DFT results

1. Bi2Ge2Te5, isolated sheet: HSE06 valence band maximum below the vacuum level 5.36 eV
2. tetragonal lead zinc tungstate (I4/m): PBEsol electron effective mass 1.46 m0
3. monoclinic Au2CrPd6 (C2/m): MACE-MPA-0 (machine-learned potential) (remark: not the ground state) volume per atom 15.9 A^3/atom
4. CrRu4 (I4/m): SevenNet-l3i5 (machine-learned potential) (remark: without LO-TO splitting) highest Γ-point phonon frequency 212 cm^-1
5. monoclinic Ca2O8SnTi2 (C2/m), -3% uniaxial strain parallel to [001]: LDA computed bandgap energy 3.04 eV
6. tetragonal BaCa2OSb2Sr (I4mm): SCAN electron effective mass 0.20 m0
7. Mn8CoNi3Al4 (P-43m), +0.8% uniaxial strain along [110]: SevenNet-0 (machine-learned potential) strain-induced change in total energy 0.114 meV atom⁻¹, uniaxial stress (+ tensile, − compressive) 0.482 GPa
8. hexagonal C2CdGaZr4 (P-6m2): PBEsol DOS near EF (about ±0.2 eV) 0.569 states/eV per atom
9. NbCoNiAl (F-43m), -1.5% biaxial strain in the (001) plane: revTPSS DOS near EF (about ±0.2 eV) 0.779 states/eV per atom, ⟨vF⟩ 2.487 10⁵ m/s, degree of spin polarisation around EF -48.74 %, maximum local spin moment 0.870 μ_B, strain-induced change in total energy 1.090 meV atom⁻¹, average in-plane normal stress (+ tensile, − compressive) -0.764 GPa
10. La2MnZnAs2S2 (P-4m2): PBEsol volume per atom 22.0 A^3/atom
11. trigonal Mo2O8TaV (P3m1): r2SCAN-L DOS near EF (about ±0.4 eV) 0.195 states/eV per atom, degree of spin polarisation around EF -50.77 %, maximum local spin moment 0.689 μ_B
12. orthorhombic carbon bisulfide (Pbcn), at a pressure of 1 GPa: EV93 (remark: doubtful) hole conductivity effective mass (directional harmonic mean) 1.119 m0